Relaxed structures from a DFT study of these cases:
- bulk polar (Pca21) ZrO2; stress-free
- bulk bcc W; stress-free
- a shorted capacitor of polar (Pca21) ZrO2 (001) between W(110) electrodes; 10 cation planes thick, bcc W strained to fit the film, abrupt single-domain model

They can include metastable forms, forms that only their symmetry keeps from distorting, and reference structures, such as a clean host or a free molecule. Many lattices were held, and may come from another functional. Learned potentials proposed many of the starting structures, and made any amorphous part.

A periodic stack of film and electrode (120 O, 55 W and 60 Zr atoms), relaxed in r2SCAN+rVV10 with its third lattice vector free:
235
Lattice="5.2694 0 0 0 15.1772 0 1.7786 -2.5484 36.8878" pbc="T T T"
Zr 5.107 15.069 0.008
O 3.338 6.059 0.627
O 3.419 0.989 0.739
O 0.779 1.543 0.738
O 0.701 6.639 0.682
O 0.762 11.665 0.742
O 3.369 11.12 0.796
O 3.98 3.595 1.093
O 1.33 4.045 1.059
O 3.941 8.634 1.153
O 1.311 9.093 1.186
O 4.016 13.697 1.189
O 1.4 14.133 1.173
Zr 5.348 2.613 2.448
Zr 2.702 5.013 2.423
Zr 2.744 -0.059 2.497
Zr 5.345 7.689 2.477
Zr 2.709 10.046 2.508
Zr 5.382 12.701 2.494
O 4.479 5.984 3.15
O 4.508 0.944 3.221
O 1.861 1.629 3.197
O 1.85 6.683 3.179
O 4.5 11.036 3.231
O 1.868 11.728 3.246
O 3.759 3.63 3.677
O 1.129 3.998 3.668
O 3.777 8.666 3.728
O 1.139 9.044 3.739
O 3.787 13.738 3.738
O 1.151 14.108 3.73
Zr 5.047 -0.076 5.033
Zr 2.406 2.627 5.003
Zr 5.03 4.986 4.988
Zr 2.395 7.682 5.027
Zr 5.038 10.046 5.045
Zr 2.411 12.75 5.043
O 3.267 0.925 5.717
O 0.639 1.637 5.716
O 3.264 5.974 5.697
O 0.619 6.691 5.698
O 3.266 11.035 5.734
O 0.632 11.753 5.737
O 3.984 3.611 6.25
O 1.345 4.01 6.246
O 3.973 8.661 6.28
O 1.343 9.057 6.283
O 3.983 13.731 6.287
O 1.347 14.126 6.285
Zr 2.735 4.983 7.548
Zr 2.738 -0.067 7.568
Zr 5.372 2.632 7.55
Zr 5.367 7.684 7.564
Zr 2.734 10.043 7.572
Zr 5.371 12.747 7.575
O 4.517 0.921 8.245
O 1.878 1.646 8.247
O 4.51 5.971 8.239
O 1.881 6.697 8.234
O 4.515 11.03 8.252
O 1.881 11.759 8.255
O 3.8 3.61 8.808
O 1.166 4.009 8.807
O 3.802 8.665 8.822
O 1.165 9.059 8.821
O 3.802 13.733 8.824
O 1.169 14.127 8.824
Zr 5.048 -0.068 10.104
Zr 2.41 2.634 10.099
Zr 5.044 4.984 10.096
Zr 2.411 7.686 10.101
Zr 5.047 10.044 10.105
Zr 2.412 12.751 10.107
O 3.266 0.918 10.778
O 0.634 1.648 10.784
O 3.267 5.97 10.778
O 0.629 6.702 10.772
O 3.266 11.03 10.78
O 0.63 11.764 10.78
O 3.983 3.609 11.359
O 1.347 4.011 11.36
O 3.982 8.666 11.36
O 1.348 9.063 11.358
O 3.983 13.732 11.361
O 1.348 14.129 11.361
Zr 2.743 -0.066 12.64
Zr 5.383 2.638 12.644
Zr 2.749 4.985 12.643
Zr 5.378 7.687 12.639
Zr 2.744 10.043 12.638
Zr 5.378 12.753 12.639
O 4.53 0.915 13.309
O 1.893 1.654 13.319
O 4.529 5.965 13.314
O 1.896 6.709 13.304
O 4.526 11.028 13.309
O 1.894 11.769 13.306
O 3.817 3.607 13.908
O 1.183 4.014 13.913
O 3.812 8.666 13.898
O 1.178 9.067 13.895
O 3.812 13.732 13.896
O 1.176 14.131 13.895
Zr 5.053 -0.062 15.173
Zr 2.414 2.641 15.19
Zr 5.047 4.981 15.189
Zr 2.415 7.684 15.174
Zr 5.049 10.04 15.17
Zr 2.417 12.753 15.166
O 3.258 0.905 15.83
O 5.897 1.664 15.848
O 3.257 5.953 15.838
O 5.889 6.719 15.821
O 3.261 11.023 15.835
O 5.893 11.776 15.823
O 1.349 -1.045 16.426
O 3.979 8.662 16.435
O 1.342 9.069 16.433
O 3.978 13.731 16.432
O 3.979 3.599 16.458
O 1.343 4.018 16.473
Zr 2.748 -0.062 17.702
Zr 5.398 2.637 17.734
Zr 2.766 4.991 17.733
Zr 5.383 7.676 17.706
Zr 2.749 10.032 17.697
Zr 5.377 12.748 17.682
O 4.566 0.87 18.322
O 1.932 1.687 18.35
O 4.575 5.916 18.326
O 1.931 6.752 18.31
O 4.534 11.014 18.341
O 1.892 11.773 18.332
O 1.189 -1.051 18.954
O 3.851 3.582 19.013
O 3.816 8.648 18.975
O 1.179 9.084 18.978
O 3.822 13.706 18.984
O 1.217 4.036 19.051
Zr 5.035 -0.11 20.202
Zr 2.365 7.731 20.228
Zr 5.011 10.051 20.228
Zr 2.388 12.693 20.204
Zr 2.406 2.657 20.273
Zr 5.034 4.988 20.272
O 3.21 5.952 20.742
O 5.86 6.755 20.746
O 3.29 0.898 20.8
O 5.899 1.662 20.791
O 3.192 10.958 20.814
O 5.841 11.767 20.871
O 1.31 -1.15 21.491
O 3.92 8.634 21.548
O 3.891 -1.422 21.574
O 3.893 3.669 21.573
O 1.231 9.132 21.564
O 1.263 3.957 21.712
Zr 2.647 -0.075 22.712
Zr 5.219 2.485 22.7
Zr 2.712 5.142 22.695
Zr 5.376 7.708 22.74
Zr 2.775 9.889 22.799
Zr 5.32 12.806 22.753
O 4.715 5.802 23.088
O 2.07 7.056 23.055
O 5.942 0.604 23.16
O 3.257 1.807 23.22
O 4.067 11.334 23.274
O 1.415 11.384 23.668
W 4.849 5.764 25.138
W 2.077 7.294 25.139
W 5.914 0.305 25.158
W 3.131 1.746 25.228
W 4.396 8.635 25.336
W 1.469 9.99 25.325
W 4.007 11.39 25.32
W 1.266 12.773 25.322
W 3.581 -1.041 25.351
W 2.542 4.464 25.449
W 5.46 3.112 25.472
W 5.899 7.911 27.44
W 4.977 -1.722 27.488
W 2.091 -0.347 27.476
W 4.492 1.007 27.502
W 1.612 2.356 27.502
W 3.999 3.789 27.501
W 6.391 5.215 27.481
W 3.51 6.563 27.456
W 3.011 9.308 27.477
W 5.427 10.702 27.496
W 2.551 12.06 27.507
W 4.959 5.868 29.639
W 3.502 -1.044 29.69
W 5.907 0.325 29.687
W 3.058 1.706 29.672
W 5.458 3.092 29.68
W 2.575 4.473 29.661
W 2.086 7.258 29.652
W 4.47 8.625 29.672
W 1.581 9.99 29.697
W 3.982 11.378 29.709
W 6.374 12.755 29.71
W 4.027 3.777 31.842
W 6.444 5.161 31.833
W 3.541 6.542 31.835
W 4.904 -1.732 31.909
W 2.074 -0.34 31.884
W 4.478 1.022 31.896
W 1.616 2.4 31.901
W 5.909 7.922 31.867
W 3.039 9.327 31.923
W 5.399 10.658 31.949
W 2.501 12.049 31.909
W 5.002 5.734 33.908
W 3.133 1.856 34.05
W 5.472 3.161 34.004
W 2.212 7.265 33.954
W 6.215 12.82 34.007
W 3.285 -1.019 34.074
W 5.861 0.22 34.123
W 2.552 4.471 34.086
W 4.639 8.464 34.131
W 6.909 9.8 34.144
W 3.882 11.434 34.065
O 2.417 0.546 35.436
O 5.013 1.651 35.468
O 2.371 6.003 35.61
O 4.946 6.873 35.635
O 5.321 11.771 35.584
O 2.584 10.892 35.662
Zr 4.19 0.017 36.844
Zr 6.779 2.497 36.814
Zr 4.126 5.2 36.811
Zr 4.252 10.174 36.847
Zr 6.762 7.533 36.871
